A P-for-O substitution (P_O) in IGZO (InGaZnO₄) [#10] (Ga and Zn ordered in rows, charge 0, spin 1/2, on the O site with 2 Ga and 2 Zn at a mean 2.03 Å, about Cs symmetry, nucleus: O with 1 Ga at 1.84 Å and 2 Zn at 1.95 to 1.98 Å, 2.87 Å from the atom with the most spin, mean of 2 alike) was studied in PBEsol on HSE06 geometries (remark: this charge is never the stable one), where its Fermi contact hyperfine coupling a_iso of ¹⁷O equals -45.1 MHz, its anisotropic ¹⁷O hyperfine coupling constant b (A∥ = a + 2b) equals -12.7 MHz, its oxygen-17 quadrupole coupling constant (QCC) equals 4.63 MHz and its net unpaired spin inside the atomic Voronoi polyhedron equals 0.083 electrons.
an adlayer of NH3 on Mo(321) (1.11 nm² cell) was studied in r2SCAN+rVV10//rev-vdW-DF2 (remark: at best metastable in rev-vdW-DF2), where its coverage-averaged adsorption energy at 9.0/nm², per adsorbate, negative when stable equals -0.72 eV.
Within r2SCAN-D4//ωB97X-D3(BJ), the ionizing collision of an electron with a free NbO₂Br molecule producing NbOBr + O⁺ + 2e (remark: not checked against measurements) is found to have a reaction threshold energy from thermochemistry at 0 K of 20.52 eV.
an O vacancy near the interface of amorphous Al2O3 on amorphous In3GaZn2O8 (1.7 Å into the amorphous In3GaZn2O8 from interface 2, total charge +2, reaction: H in the O vacancy + H on a nearby anion → the vacancy + H2) was studied in r²SCAN (remark: one path at one site in one model; may include a change elsewhere in the stack; the products have a lower arrangement; not checked against measurements), where its Ea,rev equals 0.06 eV and its ΔE_rxn equals 1.27 eV.
An ordered monolayer of the amine C4H11N (R-NH2 → RNH2*, R = butyl) on bare (0001)-oriented cobalt surface (3.81 molecules per nm², 1 per cell) was studied in optB88-vdW on rev-vdW-DF2 geometries (remark: not checked against measurements; noisy by about 0.05 eV), where its bare-substrate work function equals 5.23 eV.
an unsupported w-AlN(112̄0) film (P6_3mc, 10 cation layers) (with 1 H2O taken up on each face per 27 Å² cell) was studied in PBEsol on r2SCAN+rVV10 geometries (remark: the same calculation in r2SCAN+rVV10 missed its lab check), where its E_surf (mean of both faces, relative to the crystal and free H2O at 0 K) equals 0.82 J/m² and its [E(slab + n H₂O) − E(bare slab) − n E(H₂O)]/n equals -2.706 eV.
The reaction O-H* + HfI4 → O-HfI3* + HI at a full inhibitor layer of (dimethylamino)trimethylsilane (bound by SiMe3(NMe2) + H* → SiC3H9* + C2H7N; 2.5 per nm²), less one molecule per cell, on a-HfO₂ with an OH site density of 6.7 sites/nm² (1.19 nm² cell) was studied in HSE06-D3(BJ)//r2SCAN+rVV10 (remark: not checked against measurements; a higher saddle may lie on the way; a lower path may exist; one patch of a glass that a learned potential made; the top may be a constrained point on the way into the layer), where its TS energy relative to separated reactants equals -1.12 eV and its shift of the transition-state energy by the inhibitor, inhibited less uninhibited surface, each at its best site equals 1.49 eV.
Within r²SCAN, a Si-for-Ga substitution (Si_Ga) in α-gallium nitride (charge +1, C3v symmetry, local vibrational mode: the 2nd highest of 5, mostly of atoms other than the defect's Si) (remark: may lie within the host's longitudinal optical band) is found to have a highest single-atom kinetic energy fraction of the mode among 3 N neighbors at 1.78 Å from the defect Si atom of 0.41, a kinetic energy distribution (KED) fraction for the 2nd most contributing of 3 N atoms located 1.78 Å from the defect Si of 0.18, a fractional contribution to the mode's kinetic energy from the 3rd largest contributor of 3 nitrogen atoms 1.78 Å from the defect's silicon of 0.17 and a KE(defect Si)/KE(mode) of 0.08.